Ge₂ZrTiO₆ in Amm2, orthorhombic was studied in SCAN, where its hole eff. mass (directional harmonic avg.) equals 0.778 m_0.
Within LAK, Ga5AlN6 in Cm (-3.6% uniaxial strain along [010]) is found to have a hole eff. mass (directional harmonic avg.) of 0.562 m_0.
Within PBE, monoclinic Ba₂BiTaO₆ (remark: doubtful) is found to have a hole eff. mass (directional harmonic avg.) of 0.424 m_0.
Ca4PSbO in I4mm was studied in LDA, where its hole eff. mass (directional harmonic avg.) equals 0.324 m_0.
Within revPBE, Sn2HfTiO6 in Amm2 (+2.4% uniaxial strain along [001]) is found to have a hole eff. mass (directional harmonic avg.) of 0.520 m_0.
O3-type sodium cobalt oxide (+3% uniaxial strain along [1-100]) was studied in WC (remark: doubtful), where its hole eff. mass (directional harmonic avg.) equals 4.484 m_0.
Within PBE, ordered Mg₀.₂₅Zn₀.₇₅Se in Cm, monoclinic is found to have a hole eff. mass (directional harmonic avg.) of 0.324 m_0, a Voigt–Reuss–Hill shear modulus of 22.65 GPa, a modulus of elasticity (Hill average) of 59.45 GPa, a VRH Poisson's ratio of 0.312 and a speed of sound (longitudinal, polycrystalline) of 4.273 km/s.
ordered W₀.₂₅Mo₀.₇₅S₂ in Pmm2, orthorhombic was studied in PBE, where its hole eff. mass (directional harmonic avg.) equals 0.760 m_0.